Formula & Symmetry & System & Method & Average DOS within approximately ±0.2 eV of the Fermi level [states/eV per atom] \\
\hline
WNi3In2 & P4/mmm & on the lattice of WNi3Mg2 & MS0 & 0.642 \\
Pd2NiSi6 & P-3m1 & - & rSCAN & 0.309 \\